Simulation summary

| Crystal | Symmetry | System | Theory | Remark | Result |
|---|---|---|---|---|---|
| wurtzite MgTe(11-20) surface | No. 186 | 6.8 Å thick film | PBE0@PBE | - | ionization energy 6.68 eV |
| Cd3ZnS4 | No. 215 | neutral point defect V_S, 32-atom supercell, referenced to the pure elements | DFT-PBEsol | - | formation energy 2.56 eV |
| GeSiO4(010) surface | No. 7 | 21.4 Å thick film | WC | - | calculated band gap 2.84 eV |
| GeAsSe | - | isolated sheet | rSCAN | - | calculated widest gap near the Fermi level 2.074 eV; calculated gap between filled and empty levels 2.074 eV |
| PdNi3 | No. 47 | - | DFT-PBEsol | - | density of states within about 0.2 eV of the Fermi level 1.643 states/eV per atom; mean Fermi velocity 2.254 10⁵ m/s; spin polarisation near the Fermi level -79.42 %; shear modulus (Hill average) 87.71 GPa; Young's modulus (Hill average) 231.8 GPa; largest spin moment on one atom 0.709 μB |
| LaYGeI2 | No. 160 | isolated sheet, 2 monolayers | PBE+D3(BJ) | doubtful | ionization energy 4.80 eV |
| Se | No. 152 | point defect Cl_Se, -0.8% biaxial strain in the (0001) plane, 1/27 doping | PET-OMat-S (machine-learned potential) | - | substitution energy -0.07 eV |
| ZrTiC2(010) surface | No. 59 | 9.0 Å thick film | DFT-PBE | doubtful: it includes the strain energy of another functional's geometry | surface energy 1.47 J/m² |
| SrMn2As2 | No. 164 | neutral point defect V_As, -1.6% biaxial epitaxial strain on (0001) (ordered-phase indexing), 30-atom simulation cell, elemental phases as reference | SevenNet-0 (machine-learned potential) | - | formation energy 3.09 eV |
| Pd4Au3Ag2In3(010) surface | No. 44 | 18.9 Å thick film | DFT-PBE | - | mean distance to the nearest neighbour 2.849 Å; distance between the film's outermost nuclei 16.68 Å; shortest distance between two atoms 2.775 Å |
| rock salt HfN | No. 225 | neutral point defect B_i, 54-atom cell, Hf-rich growth conditions | PET-OMAD-S (machine-learned potential) | - | formation energy 3.90 eV |
| GaAl3N4 | No. 215 | point defect O_N, substituted fraction x = 1/16 | DFT-PBE | doubtful: it includes the strain energy of another functional's geometry | substitution energy -0.47 eV |